First-principles data

Crystal, Symmetry, System, Theory, out-of-plane strain normal to (001) [%]
NaSr2LaTi4O12, #111, (001) in-plane biaxial strain of +1.6%, PBE, -1.061
ordered Cs0.5K0.5HF2, #97, (001) in-plane biaxial strain of +1.6%, PBEsol, -1.108
TaWCo6, #123, (001) in-plane biaxial strain of +1.6%, r²SCAN, -1.487
CdZn2S3, #119, (001) in-plane biaxial strain of +2%, PBE, -2.459
BaPbHf2O6, P4/mmm, +1.6% biaxial strain in the (001) plane, PBEsol, -0.771
ordered SrHf0.5Ti0.5O3, #123, (001) in-plane biaxial strain of -1.6%, PBEsol, 0.834
MoAl2, #123, (001) in-plane biaxial strain of -0.75%, PBE, 0.381
ordered KTa0.5Nb0.5O3, #6, (001) in-plane biaxial strain of -2.25%, PBEsol, 2.837
Ti2CN, P4/mmm, +1% biaxial strain in the (001) plane, PBEsol, -0.391
Ti4CN, #119, (001) in-plane biaxial strain of +1%, PBEsol, -0.565
D022 VPd3, -, (001) in-plane biaxial strain of -1.2%, PBEsol, 1.453
Ba4BiSb, #107, (001) in-plane biaxial strain of -2%, r²SCAN, 0.949
CuAlSiSe4, #82, (001) in-plane biaxial strain of +3%, PBE, -2.876
Co2NiSi6, #139, (001) in-plane biaxial strain of -2%, PBEsol, 2.567
SrPbTi2O6, #121, (001) in-plane biaxial strain of +1.5%, PBEsol, -1.107
ordered Ba0.5Ca0.5TiO3, #99, (001) in-plane biaxial strain of -2%, PBE, 8.008